{"compound": "Zr5Ga2Si2", "space_group": "Cmce, orthorhombic", "method": "r²SCAN", "remark": "elastically unstable", "density [g/cm³]": 6.22}
{"compound": "Bi3Te", "space_group": "Pmmn, orthorhombic", "method": "r²SCAN+rVV10", "density [g/cm³]": 9.34}
{"compound": "Yb2MgSe4", "space_group": "Fd-3m, cubic", "method": "r²SCAN+rVV10", "density [g/cm³]": 6.03}
{"compound": "Sr3Ca5", "space_group": "P4mm, tetragonal", "method": "r²SCAN", "density [g/cm³]": 2.01}
{"compound": "BaAg2AlTe4", "space_group": "I-42m, tetragonal", "method": "r²SCAN+rVV10", "density [g/cm³]": 5.92}
{"compound": "CaAg2Au4Ge", "space_group": "R-3m", "method": "r²SCAN", "remark": "elastically unstable", "density [g/cm³]": 12.3}
{"compound": "Ca5V3O12F", "space_group": "P-1, triclinic", "method": "r²SCAN", "density [g/cm³]": 3.32}
{"compound": "SrMo3O6(PO4)2", "space_group": "P2_1/m, monoclinic", "method": "r²SCAN+U", "density [g/cm³]": 4.15}